Computed values

Task: estimate the rev-vdW-DF2 result for splitting of Co(CO)3(NO)* into co-products Co(CO)2(NO)* and CO* on the (0001) face of cobalt (remark: this method missed its lab check; a ligand is bound by another atom than usual; the barrier may be far too high, as the top wasn't joined to the reactant; it probably has a faster way to split; no saddle, as the path falls straight to the products).
Answer: barrier along the proposed path, relative to the adsorbed reactant 0.28 eV

Task: estimate the rev-vdW-DF2 result for decomposition of Si3H8* to SiH3SiH2* + SiH3* on t-WSi2(112) with Si termination and a precoverage of 9.6 CO/nm² (1.24 nm² cell) (remark: this method missed its lab check on clean surfaces' barriers; the surface itself rearranges; the layer rearranges into a lower form than its reference; the layer has a lower arrangement that the search missed; counts from the reactant's rearranged layer; the search may have missed a lower arrangement of the layer; may include a further rebuilding of the surface; the layer is metastable; a lower path may have been missed; no saddle, and the path may rise further).
Answer: barrier along the proposed path, relative to the adsorbed reactant 2.77 eV

Task: estimate the r2SCAN+rVV10//rev-vdW-DF2 result for AlI3(ads) → AlI2(ads) + I(ads) on Al-terminated Al3Ta(110), N(CH3)2-precovered at 3.6 nm⁻² (1.4 nm² cell) (remark: the same calculation in rev-vdW-DF2 missed its lab check on clean surfaces' barriers; the layer rearranges into a higher form than its reference, and a lower one may exist; it may split as it lands; no saddle, and the path may rise further).
Answer: barrier along the proposed path, relative to the adsorbed reactant 0.96 eV

Task: estimate the rev-vdW-DF2 result for the decomposition of SiClOCH(CH3)2* into SiOCH(CH3)2* and Cl* over Si/Ti-terminated TiSi2(131) in the C54 phase (lattice constants ordered a < b < c) (remark: this method missed its lab check; no saddle, and the path may rise further).
Answer: barrier along the proposed path, relative to the adsorbed reactant 0.04 eV

Task: estimate the optB88-vdW//rev-vdW-DF2 result for the reaction Ir(C2H4)2(Cp)* → Ir(cyclo[CCHCHCHCH])(C2H4)2* + H* on Ir(211) precovered with 7.7 CO per nm² (1.82 nm² cell) (remark: the same calculation in rev-vdW-DF2 missed its lab check on clean surfaces' barriers; the barrier may be far too high, as the top wasn't joined to the reactant; no saddle, as the path falls straight to the products).
Answer: barrier along the proposed path, relative to the adsorbed reactant 1.28 eV

Task: estimate the rev-vdW-DF2 result for the reaction Ni(iPr-amd)2* → Ni(iPr-amd)* + iPr-amd* on Ni/Si-terminated NiSi(111) (iPr-amd: N,N'-diisopropylacetamidinate) (remark: this method missed its lab check; the surface itself rearranges; no saddle was found on the path).
Answer: barrier along the proposed path, relative to the adsorbed reactant 0.74 eV and peak energy of the proposed reaction pathway with respect to the gaseous reactant -2.82 eV

Q: What does optB88-vdW//rev-vdW-DF2 give for Ru(CH3)F4* → RuF4* + CH3* on Al/Ru-terminated RuAl(110) (remark: the same calculation in rev-vdW-DF2 missed its lab check; the barrier may be far too high, as the top wasn't joined to the reactant; no saddle, as the path falls straight to the products)?
A: The barrier along the proposed path, relative to the adsorbed reactant is 0.65 eV.

Task: estimate the RPBE//rev-vdW-DF2 result for the reaction Ru(dmbd)(CO)3* → Ru(dmbd)(CO)2* + CO* on Ru(10-15) precovered with 5.9 NH per nm² (1.69 nm² cell, dmbd: 2,3-dimethylbutadiene) (remark: the layer rearranges into a higher form than its reference, and a lower one may exist; an adsorbed state may be short-lived; the barrier may be far too high, as the path may not begin at the reactant's lowest pose; the search may have missed a lower arrangement of the layer; the barrier may be far too high, as the top wasn't joined to the reactant; no saddle, as the path falls straight to the products).
Answer: barrier along the proposed path, relative to the adsorbed reactant 0.14 eV